We ran r2SCAN+rVV10 on triclinic C<sub>20</sub>H<sub>20</sub>F<sub>6</sub>O<sub>4</sub>PS<sub>8</sub> (#2) and found that its closest C–H contact distance is 1.09 Å, its closest C–O contact distance is 1.34 Å, its first-neighbor distance r(C–C) is 1.35 Å, its closest P–F contact distance is 1.62 Å and its closest C–S contact distance is 1.73 Å. When monoclinic Pb<sub>3</sub>CuGe<sub>5</sub>O<sub>14</sub> (#15) is calculated with r2SCAN+U, the closest Ge–O contact distance is 1.72 Å, the closest Cu–O contact distance is 1.92 Å and the closest Pb–O contact distance is 2.27 Å. We ran r2SCAN+rVV10 on monoclinic NbSeBr<sub>3</sub> (#13) and found that its first-neighbor distance r(Se–Se) is 2.32 Å and its closest Nb–Br contact distance is 2.53 Å. We ran DFT (r2SCAN) on CaCu4Ga6 (P-6m2) and found that its closest Cu–Ga contact distance is 2.47 Å and its closest Ca–Ga contact distance is 3.15 Å. When LaNiRhSbP (P4/nmm) is calculated with DFT (r2SCAN), the closest Ni–P contact distance is 2.24 Å, the closest Rh–P contact distance is 2.50 Å, the closest Ni–Sb contact distance is 2.60 Å and the closest La–Rh contact distance is 3.16 Å. We ran r2SCAN+rVV10 on orthorhombic BiIn<sub>3</sub>Te<sub>4</sub> (#71) and found that its closest In–Te contact distance is 3.12 Å and its closest Bi–Te contact distance is 3.13 Å. We ran DFT (r2SCAN) on SmCuIn (P-62m) and found that its closest Cu–In contact distance is 2.75 Å and its closest Sm–Cu contact distance is 3.03 Å. We ran r2SCAN+rVV10 on CsNaZnI4 (P21/m) and found that its closest Zn–I contact distance is 2.58 Å, its closest Na–I contact distance is 3.08 Å and its closest Cs–I contact distance is 3.70 Å. When PuSeI (Pmmn) is calculated with r2SCAN+rVV10, the closest Pu–Se contact distance is 2.89 Å and the closest Pu–I contact distance is 3.10 Å. We ran r2SCAN+rVV10 on monoclinic Ba<sub>14</sub>Cu<sub>2</sub>In<sub>4</sub>N<sub>7</sub> (#10) and found that its closest Cu–N contact distance is 1.85 Å, its closest Ba–N contact distance is 2.41 Å, its first-neighbor distance r(In–In) is 2.95 Å and its first-neighbor distance r(Ba–Ba) is 3.58 Å. We ran DFT (r2SCAN) on Ag7Au5 (Pmm2) and found that its first-neighbor distance r(Ag–Ag) is 2.85 Å and its closest Ag–Au contact distance is 2.88 Å. When hexagonal Ti<sub>3</sub>Nb<sub>3</sub>Ge<sub>2</sub>Si (#189) is calculated with DFT (r2SCAN), the closest Ti–Si contact distance is 2.48 Å, the closest Ti–Ge contact distance is 2.61 Å and the closest Nb–Ge contact distance is 2.74 Å. When monoclinic SrNiF<sub>4</sub> (#14) is calculated with r2SCAN+U, the closest Ni–F contact distance is 1.98 Å and the closest Sr–F contact distance is 2.39 Å. When Cs6Si2OS6 (P21/c) is calculated with r2SCAN+rVV10, the closest Si–O contact distance is 1.65 Å, the closest Si–S contact distance is 2.13 Å and the closest Cs–S contact distance is 3.38 Å. When orthorhombic SrYMg<sub>6</sub> (#38) is calculated with DFT (r2SCAN), the first-neighbor distance r(Mg–Mg) is 3.12 Å, the closest Y–Mg contact distance is 3.34 Å and the closest Sr–Mg contact distance is 3.39 Å. When rhombohedral ordered Ba<sub>0.5</sub>Sr<sub>0.5</sub>RuO<sub>4</sub> (#148) is calculated with DFT (r2SCAN), the closest Ru–O contact distance is 1.77 Å, the closest Sr–O contact distance is 2.53 Å and the closest Ba–O contact distance is 2.87 Å. When tetragonal TlInNpBr<sub>6</sub> (#102) is calculated with r2SCAN+U, the closest Np–Br contact distance is 2.77 Å, the closest In–Br contact distance is 3.17 Å and the closest Tl–Br contact distance is 3.27 Å. When cubic HfZrCoNi (#216) is calculated with DFT (r2SCAN), the closest Hf–Co contact distance is 2.76 Å, the closest Zr–Co contact distance is 2.76 Å and the closest Zr–Ni contact distance is 2.76 Å. We ran DFT (r2SCAN) on orthorhombic TlIn<sub>2</sub>F<sub>7</sub> (#65) and found that its closest In–F contact distance is 2.09 Å and its closest Tl–F contact distance is 2.91 Å. When tetragonal Pt<sub>8</sub>Ge (#139) is calculated with DFT (r2SCAN), the first-neighbor distance r(Pt–Pt) is 2.72 Å and the closest Pt–Ge contact distance is 2.75 Å. When Be3N2 (P63/mmc) is calculated with DFT (r2SCAN), the closest Be–N contact distance is 1.64 Å. We ran DFT (r2SCAN) on monoclinic Er<sub>7</sub>Au<sub>2</sub>Te<sub>2</sub> (#12) and found that its closest Er–Au contact distance is 2.89 Å and its closest Er–Te contact distance is 3.05 Å. We ran DFT (r2SCAN) on rhombohedral Ag<sub>3</sub>Sc<sub>3</sub>ZrS<sub>8</sub> (#166) and found that its closest Zr–S contact distance is 2.58 Å, its closest Sc–S contact distance is 2.59 Å and its closest Ag–S contact distance is 2.78 Å. We ran DFT (r2SCAN) on tetragonal Ca<sub>2</sub>IrZnN (#123) and found that its closest Ir–N contact distance is 1.89 Å, its closest Ca–N contact distance is 2.50 Å and its closest Ca–Zn contact distance is 3.13 Å.